We ran r2SCAN+rVV10+SOC on a (101̄0)-oriented surface of Al₄MgY (P3̄m1) (4.8 Å thin film) (remark: doubtful) and found that its DOS within ~0.2 eV of E_F is 0.494 states/eV per atom.
When a (110)-oriented surface of Ag₄ScY (P4/mmm) (10.1 Å thin film) is calculated with vdW-DF3-opt2, the DOS within ~0.2 eV of E_F is 0.624 states/eV per atom.
We ran DFT (r2SCAN) on a (110)-oriented surface of PdRu₃Si₃Zr₂ (Amm2) (7.1 Å thin film) and found that its DOS within ~0.2 eV of E_F is 0.623 states/eV per atom.
We ran r2SCAN+D3(BJ) on a (110)-oriented surface of HfN₅NbZr₃ (I4mm) (6.8 Å thin film) (remark: doubtful: the cells may differ in a second way, such as a distortion that only some of them made, so their differences needn't come from the stated change) and found that its DOS within ~0.2 eV of E_F is 0.304 states/eV per atom.
We ran rev-vdW-DF2 on the (101) surface of Ca4AuZn (P4/mmm) (10.5 Å film) and found that its DOS within ~0.2 eV of E_F is 1.022 states/eV per atom.
When a (110)-oriented surface of Ir₃Rh₅ (P4/mmm) (5.7 Å thin film) is calculated with hybrid DFT (HSE06), the DOS within ~0.2 eV of E_F is 0.995 states/eV per atom.
We ran hybrid DFT (HSE06) on the (110) surface of TaCu2Al (P4mm) (8.0 Å film) and found that its DOS within ~0.2 eV of E_F is 0.412 states/eV per atom.
We ran HSEsol on the (110) surface of MoRu3Al2 (P4/mmm) (6.3 Å film) and found that its DOS within ~0.2 eV of E_F is 0.526 states/eV per atom.
When a (112̄0)-oriented surface of As₂HfP₂Ti₃ (P3m1) (3.6 Å thin film) is calculated with optB88-vdW, the DOS within ~0.2 eV of E_F is 0.621 states/eV per atom.
We ran DFT (r2SCAN) on FeIrTi₂ (P4/mmm) and found that its DOS within ~0.2 eV of E_F is 0.488 states/eV per atom, its mean magnitude of the group velocity on the Fermi surface is 3.816 10⁵ m/s, its near-E_F spin polarization is 39.92 %, its Voigt–Reuss–Hill shear modulus is 95.89 GPa, its Young's modulus (Voigt–Reuss–Hill average) is 246.5 GPa and its C11 is 342.1 GPa.
We ran DFT (r2SCAN) on a (100)-oriented surface of AlCoGe (P4/nmm) (5.8 Å thin film) and found that its DOS within ~0.2 eV of E_F is 0.551 states/eV per atom, its near-E_F spin polarization is -32.24 % and its largest on-site spin moment is 0.687 μB.
We ran r2SCAN+SOC on the (001) surface of LaAgCu (C2/m) (11.5 Å film) and found that its DOS within ~0.2 eV of E_F is 0.638 states/eV per atom.
We ran DFT (r2SCAN) on a (110)-oriented surface of HfIr₃Sc₂ (P4/mmm) (8.8 Å thin film) (remark: doubtful) and found that its DOS within ~0.2 eV of E_F is 0.686 states/eV per atom.
When BaCaSr₄ (P4/mmm) is calculated with hybrid DFT (HSE06), the DOS within ~0.2 eV of E_F is 1.039 states/eV per atom.
We ran DFT (LDA) on a (112̄0)-oriented surface of InNTi₂ MAX phase (4.6 Å thin film) and found that its DOS within ~0.2 eV of E_F is 0.502 states/eV per atom.
When a (100) film of Mg3Si2 (about 8 Å thick, with Li for the outermost Mg) is calculated with DFT-PBEsol, the DOS within ~0.2 eV of E_F is 0.345 states/eV per atom.
When a (100)-oriented surface of ruthenium monoboride (RuB) (Immm) (7.2 Å thin film) is calculated with DFT (r2SCAN), the DOS within ~0.2 eV of E_F is 0.581 states/eV per atom.
When a (001)-oriented surface of Pd₅Pt₂ (C2/m) (12.2 Å thin film) is calculated with hybrid DFT (HSE06), the DOS within ~0.2 eV of E_F is 1.078 states/eV per atom.
We ran hybrid DFT (HSE06) on Ra2YMoO6 (Fm-3m) and found that its DOS within ~0.2 eV of E_F is 0.335 states/eV per atom.
We ran DFT (r2SCAN) on a (112̄0)-oriented surface of NSc₂ (R3̄m) (6.4 Å thin film) and found that its DOS within ~0.2 eV of E_F is 1.074 states/eV per atom.
When a (100)-oriented surface of AlGeSc (P4/nmm) (15.4 Å thin film) is calculated with DFT (r2SCAN), the DOS within ~0.2 eV of E_F is 0.520 states/eV per atom.
We ran DFT-PBEsol on a (001) film of ScAs (about 14 Å thick, with Ti for the outermost Sc) and found that its DOS within ~0.2 eV of E_F is 0.578 states/eV per atom.
When dihafnium nitride (Hf₂N) (Pnnm) is calculated with DFT-PBEsol, the DOS within ~0.2 eV of E_F is 0.430 states/eV per atom.
When the (101) surface of Ti3Fe2Al (P4/mmm) (5.6 Å film) is calculated with MS0, the DOS within ~0.2 eV of E_F is 0.892 states/eV per atom.